Computed values

crystal	space group	case	method	remark	result
HCOOH adsorbed on Mo(321) precovered with 1.2 C6H6 per nm²	-	1.67 nm² cell	rev-vdW-DF2	-	d_min(O–Mo), adsorbate O to surface Mo 2.01 Å; d_min(C–Mo), adsorbate C to surface Mo 2.28 Å; longest oxygen-carbon bond length in the adsorbate 1.46 Å; intra-adsorbate C–H bond length 1.10 Å; intra-adsorbate O–H bond length 0.99 Å
non-crystalline Ga-Zn oxide of metal composition Ga:Zn = 5:1	-	H atom (of a hydroxyl; nearest O at 0.974 and 1.92 Å; its O has Ga at 1.99 Å (which has 5 O), Zn at 2.09 Å (5 O)) at interstitial H (charge -1; as a hydroxyl; nearest metals Ga at 2.5 Å, Ga at 2.5 Å, Ga at 2.5 Å, Zn at 2.6 Å and Ga at 3.2 Å)	HSE06 on r2SCAN geometries	such values missed their lab check, which had only other elements; a learned potential made the glass; metals trap two of the electrons	²H quadrupole coupling constant C_Q 0.267 MHz; EFG asymmetry parameter η 0.02
clean Ru(0001) surface	-	band of the Ru-O stretch of O bonded to Mo and Ru (mixed with the Mo-Cl stretch of Cl bonded to Mo; one mode per cell) at the reacting site after the step MoO2Cl2 → MoOCl2* + O*, 1.0 nm² surface cell	r2SCAN+rVV10	the product may have lower forms	mean bond length ⟨r⟩ of the stretching bonds 2.109 Å; longitudinal Cartesian force constant between the bonded atoms 5.2 eV/Å²; contribution of the assigned motion to the band 79 %
polar o-Hf0.5Zr0.5O2 co-doped on the cation sublattice with Al (6.25%) and Ta (6.25%)	-	lattice-matched to the polar phase's (001) plane under 0% biaxial strain, own minimum-energy orientation, cation disorder from a single Hf14Zr14Al2Ta2O64 SQS	r2SCAN+rVV10	not checked against measurements	relative energy (polar Pca2_1 film = 0) 0.0 meV per formula unit
α-cristobalite SiO2(101) surface with 4.9 single silanols/nm²	-	etch step (*O)SiF2(CH3) + HF(g) + NH3(g) → *OH + NH3(g) + SiF3(CH3)(g) (HF breaking the last Si-O back bond, with NH3 as the proton's relay), cell area 1.63 nm²	r2SCAN+rVV10	this method missed its lab check on barriers; a barrierless path may exist; a higher saddle may lie on the way; the saddle covers only a later part of the step	transition-state energy relative to the separated reactants -1.10 eV
H:Si0.5Ge0.5(100)-(2×1) with both atoms of every dimer singly H-terminated	-	surface Si atom (bonded to 3 Ge, and to Ti of the adsorbate; 0.1 Å above the adsorbate-free surface's top heavy atom) beside the adsorbed product of the step Si-H* + Ti(OiPr)4 → Si-Ti(OiPr)3* + iPrOH, surface coverage 0.82 nm⁻²	r2SCAN ΔSCF on r2SCAN+rVV10 geometries	its lab check passed, but had no case like this; one random arrangement of the alloy; the product may have lower forms	binding energy E_b of the silicon 2p3/2 level with respect to the vacuum level of the surface without adsorbates (calibrated to one measured line) 103.59 eV; Si 2p3/2 core-level shift with respect to the substrate line -0.36 eV; initial-state part of BE(Si 2p3/2) − BE(substrate Si 2p3/2) -0.36 eV; core-hole screening contribution to the Si 2p3/2 BE shift relative to the substrate signal 0.00 eV
MoS2 monolayer after addition of O at an areal density of 5.7 per square nanometre	-	recoil ejection of S from the surface, kick along the outward normal to the S atom, which has 2 S-Mo and 1 S-S bonds to the surface and lies 4.55 Å below the highest atom, 1.40 nm² cell at 0 K, one trajectory after a recoil of 6.802 eV	r2SCAN molecular dynamics	-	magnetization integrated over the atomic spheres of the S at 8.56 fs 0.00 μ_B; magnetization integrated over the atomic spheres of the S at 18.58 fs 0.42 μ_B; magnetization integrated over the atomic spheres of the S at 28.56 fs 0.51 μ_B; magnetization integrated over the atomic spheres of the S at 42.61 fs 1.01 μ_B; magnetization integrated over the atomic spheres of the S at 58.8 fs 1.18 μ_B; magnetization integrated over the atomic spheres of the S at 76.29 fs 1.19 μ_B
InF3 + GeH4 → InHF2 + GeH3F (gas-phase ligand exchange)	-	-	ωB97X-D3(BJ)	-	interatomic distance R(In-H) of the newly created bond in the first product 1.68 Å; MBO(In–H) for the new bond in the first product 0.96; q_In (Hirshfeld, product 1) 0.80 e; r_Ge–F (new bond in product 2) 1.75 Å; MBO of the newly formed Ge–F bond in product 2 0.92; Hirshfeld charge on Ge in the second product 0.41 e
Al(CH3CH(CH2)CH3)2(dmap) adsorbed on Al-terminated Ni2Al3(10-11)	-	dmap: 1-dimethylamino-2-propoxide	detailed balance with unit sticking on r2SCAN+rVV10//rev-vdW-DF2	the same calculation in rev-vdW-DF2 missed its lab check on binding energies	log10 of the thermal desorption rate constant k_des in s⁻¹ at 200 °C -1.9; log10 of the thermal desorption rate constant k_des in s⁻¹ at 300 °C 1.8; log10 of the thermal desorption rate constant k_des in s⁻¹ at 400 °C 4.4
diamond (carbon)	-	substitutional Pd, charge 0, spin 1, about C3v symmetry, nucleus: Pd with 7 C at 1.85 to 2.50 Å, part of the defect and with the most spin	DD-PBE0 on HSE06 geometries	-	spin-up minus spin-down electron count in the atom's Voronoi cell 0.500 electrons
ditungsten nitride	#141	unsupported nanowire of diameter 0.78 nm with its axis along [110], made, wire stoichiometry W16N8, 24 atoms in the 1D unit cell	PBEsol + non-self-consistent spin-orbit coupling on rescaled r2SCAN geometries	partly reconstructed from the ideal cut; functionals differ widely on its moments; its moments gain little, and may vanish with more k-points; run without spin, though it may be magnetic	g(E_F), electronic density of states per atom at the Fermi level 0.615 states/(eV atom)
clean (10-10) facet of AlN	-	etch step *AlBr + HBr(g) → *AlBr-Br + H (on 1 N), where Br is shared with Al (HBr splitting its H-Br bond; once the site has reacted with 1 HBr), cell area 0.93 nm²	HSE06-D3(BJ)//r2SCAN+rVV10	not checked against measurements	energy of adsorption before reaction (negative = favourable) -0.99 eV